First-principles data

Co-doped m-HfO₂ (P21/c), 9.38 cat% Co, with 4.69% compensating O vacancies (fully relaxed, single Hf₂₉Co₃O₆₁ SQS) was studied in r2SCAN+rVV10, where its density (ρ) equals 9.651 g/cc and its effective phonon frequency of the polar modes equals 345 cm^-1. polar orthorhombic (Pca21) Hf0.5Zr0.5O2 with Be on 9.38% of the cation sites and compensating vacancies on 4.69% of the O sites (stress-free, one quasi-random Zr15Hf14Be3O61 cell) was studied in r2SCAN+rVV10, where its density (ρ) equals 7.610 g/cc and its effective phonon frequency of the polar modes equals 313 cm^-1. Mg-doped m-HfO₂ (P21/c), 6.25 cat% Mg, with 3.12% compensating O vacancies (on a (111) polar-phase template at 0% epitaxial strain, in its own energetically favored orientation, one Hf₃₀Mg₂O₆₂ quasirandom configuration) was studied in r2SCAN+rVV10 (remark: the monoclinic phase is strongly distorted), where its density (ρ) equals 9.611 g/cc and its effective phonon frequency of the polar modes equals 268 cm^-1. Within r2SCAN+rVV10, vacancy-compensated Al-doped Pca2₁ HfO₂, Al on 6.25% of cation sites and vacancies on 1.56% of O sites ((001) film, in-plane biaxial strain -1%, a single quasi-random Hf₃₀Al₂O₆₃ configuration) is found to have a density (ρ) of 10.284 g/cc and an effective phonon frequency of the polar modes of 298 cm^-1.